Calculated properties

LDA on r2SCAN+rVV10 geometries run on a free-standing (001) film of 6 cation layers cut from tetragonal (P42/nmc) HfO2, indexed on a 3.6 × 3.6 × 5.2 Å cell, with 1 × (O replaced by 2 Cl) on each face per 25 Å² cell (remark: not checked against measurements; the film left that phase as it relaxed, and what it became depends on the search) finished: excess energy per surface area (mean of both faces, relative to the crystal and free HCl and H2O at 0 K) = 0.677 J/m², energy relative to the bulk monoclinic (P21/c) phase and free HCl and H2O at 0 K = 293.7 meV per cation, energy change from the bare film (per O replaced by 2 Cl, taking up HCl and giving off H2O, negative if favorable) = -1.699 eV, magnitude of the difference between its faces' vacuum levels = 0.98 eV
LDA on r2SCAN+rVV10 geometries run on a free-standing (101) film of 8 cation layers cut from polar orthorhombic (Pca21) Hf0.5Zr0.5O2, polar axis c, Hf and Zr in alternate planes, at -1.5% biaxial strain, bare, faces named by its polarization as cut (remark: not checked against measurements; the film left that phase as it relaxed, and what it became depends on the search) finished: excess energy per surface area (mean of both faces, relative to the equally strained crystal) = 2.119 J/m², energy relative to the bulk monoclinic (P21/c) phase without strain = 631.7 meV per cation, vacuum level at the polarization's positive face minus that at its negative face = 0.18 eV
LDA on r2SCAN+rVV10 geometries run on a free-standing (001) film of 6 cation layers cut from tetragonal (P42/nmc) ZrO2, indexed on a 3.6 × 3.6 × 5.2 Å cell, with 1 × (O replaced by 2 F) on each face per 26 Å² cell (remark: not checked against measurements; the film left that phase as it relaxed, and what it became depends on the search) finished: excess energy per surface area (mean of both faces, relative to the crystal and free HF and H2O at 0 K) = -0.047 J/m², energy relative to the bulk monoclinic (P21/c) phase and free HF and H2O at 0 K = 42.0 meV per cation, energy change from the bare film (per O replaced by 2 F, taking up HF and giving off H2O, negative if favorable) = -2.760 eV, magnitude of the difference between its faces' vacuum levels = 0.00 eV